DFT results

formula	case	functional	remark	result
a-InGaZnO4 (low density, 5.53 g/cc)	metal with the most spin at interstitial H (charge 0; with a neutral H atom or a hole on O)	HSE06 on r2SCAN geometries	a learned potential made the glass; the isotropic part lacks core polarization; such forms are almost never the stable ones; most sites ionize in HSE06	isotropic ⁶⁷Zn hyperfine coupling (mean over 9 sites where that is Zn) -49.0 MHz; isotropic ⁶⁷Zn hyperfine coupling (lowest of 9 sites where that is Zn) -70.0 MHz; isotropic ⁶⁷Zn hyperfine coupling (highest of 9 sites where that is Zn) -10.0 MHz; scatter (1σ) of the isotropic ⁶⁷Zn hyperfine coupling (over 9 sites where that is Zn) 20 MHz
a-In-Zn-O (cation ratio In:Zn = 1:3)	Zn atom (neighbours O at 1.96, 1.99 and 2.05 Å; H at 1.65 Å; nearest metal Zn at 3.02 Å; 1.65 Å from the defect) at an O vacancy holding one H (charge 0; as H on metal; the missing O was bonded to 2 In and 2 Zn; nearest metals Zn at 2.0 Å, In at 2.1 Å, In at 2.4 Å, Zn at 3.0 Å and Zn at 3.1 Å)	LAK on r2SCAN geometries	not checked against measurements; a learned potential made the glass; the isotropic part lacks core polarization; this form is never the stable one in HSE06	Fermi contact term a_iso for ⁶⁷Zn 52.7 MHz; smallest-magnitude principal value of the ⁶⁷Zn hyperfine tensor 48.7 MHz; ⁶⁷Zn hyperfine principal value (intermediate in magnitude) 50.0 MHz; ⁶⁷Zn HFC tensor principal value of greatest magnitude 59.4 MHz
amorphous InGaZnO_x (In/Ga/Zn molar ratio 1/3/2)	Zn atom (neighbours O at 1.90, 1.96, 2.02, 2.10 and 2.13 Å; nearest metal Ga at 2.73 Å; 3.67 Å from the defect) at interstitial H (charge 0; as H on metal; nearest metals Zn at 1.6 Å, In at 2.2 Å, Ga at 2.5 Å, Ga at 3.1 Å and Ga at 3.2 Å)	LAK on r2SCAN geometries	a learned potential made the glass; the structure isn't a minimum in HSE06; the isotropic part lacks core polarization; this form is never the stable one in HSE06	Fermi contact term a_iso for ⁶⁷Zn -29.0 MHz; smallest-magnitude principal value of the ⁶⁷Zn hyperfine tensor -12.1 MHz; ⁶⁷Zn hyperfine principal value (intermediate in magnitude) -31.8 MHz; ⁶⁷Zn HFC tensor principal value of greatest magnitude -43.2 MHz
a-Ga-Zn-O (cation ratio Ga:Zn = 1:5)	Zn atom (neighbours O at 1.93, 1.94, 1.94 and 2.13 Å; nearest metal Zn at 2.87 Å; 7.24 Å from the defect) at an O vacancy holding one H (charge 0; as H on metal; the missing O was bonded to 1 Ga and 2 Zn; nearest metals Zn at 1.8 Å, Zn at 2.1 Å, Zn at 2.7 Å, Zn at 2.8 Å and Ga at 2.8 Å)	HSE06 on r2SCAN geometries	not checked against measurements; a learned potential made the glass; the structure isn't a minimum in HSE06; the isotropic part lacks core polarization; this form is never the stable one in HSE06	Fermi contact term a_iso for ⁶⁷Zn 5.9 MHz; smallest-magnitude principal value of the ⁶⁷Zn hyperfine tensor 5.1 MHz; ⁶⁷Zn hyperfine principal value (intermediate in magnitude) 5.3 MHz; ⁶⁷Zn HFC tensor principal value of greatest magnitude 7.3 MHz
amorphous Ga-Zn oxide (Ga:Zn = 1:2)	Zn atom (neighbours O at 1.93, 2.07, 2.10 and 2.20 Å; nearest metal Ga at 2.86 Å; 1.91 Å from the defect) at an O vacancy (charge +1; the missing O was bonded to 2 Ga and 1 Zn; nearest metals Ga at 1.7 Å, Zn at 1.9 Å, Zn at 2.5 Å, Ga at 3.2 Å and Zn at 3.6 Å)	LAK on r2SCAN geometries	not checked against measurements; a learned potential made the glass; the isotropic part lacks core polarization; this form is never the stable one in HSE06	Fermi contact term a_iso for ⁶⁷Zn 83.0 MHz; smallest-magnitude principal value of the ⁶⁷Zn hyperfine tensor 74.0 MHz; ⁶⁷Zn hyperfine principal value (intermediate in magnitude) 78.0 MHz; ⁶⁷Zn HFC tensor principal value of greatest magnitude 98.0 MHz
a-In-Zn-O (cation ratio In:Zn = 1:2)	Zn atom (neighbours O at 1.90, 1.90, 2.00 and 2.05 Å; nearest metal Zn at 2.54 Å; 3.83 Å from the defect) at interstitial H (charge 0; as H on metal; nearest metals Zn at 2.2 Å, In at 2.5 Å, In at 2.6 Å, In at 2.9 Å and Zn at 3.0 Å)	HSE06 on r2SCAN geometries	a learned potential made the glass; the structure isn't a minimum in HSE06; the isotropic part lacks core polarization; this form is never the stable one in HSE06	Fermi contact term a_iso for ⁶⁷Zn 6.2 MHz; smallest-magnitude principal value of the ⁶⁷Zn hyperfine tensor 5.3 MHz; ⁶⁷Zn hyperfine principal value (intermediate in magnitude) 5.5 MHz; ⁶⁷Zn HFC tensor principal value of greatest magnitude 7.7 MHz
amorphous InGaZnO_x (In/Ga/Zn molar ratio 1/3/6)	Zn atom (neighbours O at 1.89, 2.06 and 2.07 Å; nearest metal Zn at 2.64 Å; 1.95 Å from the defect) with the most spin in its sphere at an O vacancy (charge +1; the missing O was bonded to 4 Zn; nearest metals Zn at 1.9 Å, Zn at 2.0 Å, Zn at 2.8 Å, Zn at 2.9 Å and Zn at 3.2 Å)	LAK on r2SCAN geometries	not checked against measurements; a learned potential made the glass; the isotropic part lacks core polarization; this form is never the stable one in HSE06	Fermi contact term a_iso for ⁶⁷Zn 380 MHz; smallest-magnitude principal value of the ⁶⁷Zn hyperfine tensor 368 MHz; ⁶⁷Zn hyperfine principal value (intermediate in magnitude) 370 MHz; ⁶⁷Zn HFC tensor principal value of greatest magnitude 402 MHz
a-Ga-Zn-O (cation ratio Ga:Zn = 1:1)	Zn atom (neighbours O at 1.91, 1.99 and 2.06 Å; nearest metal Zn at 2.87 Å; 1.91 Å from the defect) at an O vacancy (charge +1; the missing O was bonded to 4 Zn; nearest metals Zn at 1.9 Å, Zn at 1.9 Å, Zn at 2.1 Å, Zn at 2.8 Å and Ga at 3.3 Å)	LAK on r2SCAN geometries	not checked against measurements; a learned potential made the glass; the isotropic part lacks core polarization; this form is never the stable one in HSE06	Fermi contact term a_iso for ⁶⁷Zn 177 MHz; smallest-magnitude principal value of the ⁶⁷Zn hyperfine tensor 168 MHz; ⁶⁷Zn hyperfine principal value (intermediate in magnitude) 173 MHz; ⁶⁷Zn HFC tensor principal value of greatest magnitude 191 MHz
amorphous InGaZnO_x (In/Ga/Zn molar ratio 5/1/6)	Zn atom (neighbours O at 1.89, 2.04, 2.15, 2.19 and 2.47 Å; H at 1.78 Å; nearest metal Zn at 2.50 Å; 1.78 Å from the defect) at interstitial H (charge 0; as H on metal; nearest metals Zn at 1.8 Å, Zn at 1.8 Å, Zn at 1.8 Å, In at 2.9 Å and Zn at 3.3 Å)	DFT (r2SCAN)	a learned potential made the glass; the structure isn't a minimum in HSE06; the isotropic part lacks core polarization; this form is never the stable one in HSE06	Fermi contact term a_iso for ⁶⁷Zn -19.5 MHz; smallest-magnitude principal value of the ⁶⁷Zn hyperfine tensor -7.2 MHz; ⁶⁷Zn hyperfine principal value (intermediate in magnitude) -20.9 MHz; ⁶⁷Zn HFC tensor principal value of greatest magnitude -30.2 MHz
a-In-Zn-O (cation ratio In:Zn = 1:1)	Zn atom (neighbours O at 1.93, 1.97 and 2.01 Å; nearest metal Zn at 2.78 Å; 1.67 Å from the defect) with the most spin in its sphere at an O vacancy (charge +1; the missing O was bonded to 1 In and 2 Zn; nearest metals Zn at 1.7 Å, Zn at 1.9 Å, In at 2.1 Å, Zn at 3.4 Å and Zn at 3.5 Å)	LAK on r2SCAN geometries	not checked against measurements; a learned potential made the glass; the isotropic part lacks core polarization; this form is never the stable one in HSE06	Fermi contact term a_iso for ⁶⁷Zn 227 MHz; smallest-magnitude principal value of the ⁶⁷Zn hyperfine tensor 216 MHz; ⁶⁷Zn hyperfine principal value (intermediate in magnitude) 218 MHz; ⁶⁷Zn HFC tensor principal value of greatest magnitude 247 MHz